DFT results

Formula, Symmetry, Functional, Result
BaMnNpO5, C2/c, r2SCAN+U, average Ba Bader charge 1.63 e; average Mn Bader charge 1.53 e; average Np Bader charge 2.82 e; average O Bader charge -1.20 e
Na4Y3USe8, R-3m, r2SCAN+rVV10 shifted to the HSE06 gap, calculated E_onset − E_g 0.02 eV; optical absorption edge at 10 μm⁻¹ (direct transitions only) 3.97 eV; absorption coefficient at 589 nm from direct transitions 4.0 per μm; ideal solar conversion efficiency of a 0.5 micron thick PV cell without phonon-assisted absorption 30.3 %
Fr2Cu3SnF12, R-3m, r2SCAN shifted to the HSE06 gap, long-wavelength limit of the optical refractive index n_∞ 1.50; high-frequency relative permittivity 2.24; index of refraction at 589 nm 1.51; long-wavelength refractive-index anisotropy 0.066; Δn at 589 nm 0.074; ν_d 63
NaMgSbCl6, P-31c, r2SCAN+rVV10, energy above the hull (EAH) 27 meV atom⁻¹; E_coh 3.20 eV/atom; density ρ 2.80 g cm⁻³; formation energy E_f calculated with spin–orbit coupling (SOC) -1.677 eV/atom
C6H8FeKN3O10, P2/c, r2SCAN+U+rVV10 shifted to the HSE06 gap, calculated E_onset − E_g 0.01 eV; optical absorption edge at 10 μm⁻¹ (direct transitions only) 1.63 eV; ideal solar conversion efficiency of a 0.5 micron thick PV cell without phonon-assisted absorption 19.1 %
NaEuTl2, Fm-3m, DFT-r2SCAN, interband imaginary permittivity ε″ at 0.5 eV 98; interband imaginary permittivity ε″ at 0.75 eV 49; interband imaginary permittivity ε″ at 1 eV 42; interband imaginary permittivity ε″ at 1.25 eV 38; interband imaginary permittivity ε″ at 1.5 eV 23; interband imaginary permittivity ε″ at 2 eV 10
Na2Pa2HfSe6, C2/m, r2SCAN+rVV10, number of electrons in occupied 6d states per Pa atom 2.6; number of electrons in occupied 5f states per Pa atom 1.8; Pa 5f-band center vs. E_F (occupied states) -1.19 eV; number of electrons in occupied 5d states per Hf atom 2.8; number of electrons in occupied 4p states per Se atom 4.5; Se 4p-band center vs. E_F (occupied states) -3.79 eV
VIrCuGa, F-43m, DFT-r2SCAN, nearest-neighbour Ir–Ga distance 2.59 Å; nearest-neighbour V–Cu distance 2.59 Å; nearest-neighbour V–Ir distance 2.59 Å
Cu3Ga2(SeO3)6, P21/c, DFT-r2SCAN, nearest-neighbour Se–O distance 1.69 Å; nearest-neighbour Ga–O distance 1.92 Å; nearest-neighbour Cu–O distance 1.93 Å
Ti5Ga4, P63/mcm, DFT-r2SCAN, calculated VBM–CBM gap 0.00 eV
Fe3Ni2, Immm, DFT-r2SCAN, electric field gradient V_zz at Ni -2.96 ×10²¹ V/m²; Ni-site field-gradient asymmetry parameter 0.58; Ni quadrupolar coupling magnitude 11.6 MHz; highest ν_NQR(Ni) 6.10 MHz
ordered InAs0.75P0.25, P-43m, r2SCAN+rVV10, conduction-band density-of-states effective mass 0.028 mₑ; effective density of states in the conduction band at 300 K 1.2e+17 cm⁻³; energy separation between the two lowest conduction bands 1.28 eV; effective mass of holes 0.44 mₑ; effective hole mass for density of states calculations 1.4 mₑ; effective DOS N_v (T = 300 K) 4e+19 cm⁻³
DyPtGa, Pnma, DFT-r2SCAN, interband imaginary permittivity ε″ at 3 eV 11; interband imaginary permittivity ε″ at 5 eV 7.7
Ca2Zn3Al5, P-4m2, DFT-r2SCAN, reflectivity at 450 nm 64 %; reflectivity at 550 nm 60 %; reflectivity at 633 nm 63 %; reflectivity at 650 nm 62 %
Hf4RhGa, I422, DFT-r2SCAN, interband imaginary permittivity ε″ at 3 eV 15; interband imaginary permittivity ε″ at 5 eV 7.1
La2NiRh4P3, P-4m2, DFT-r2SCAN, N(E_F) 0.64 per eV per atom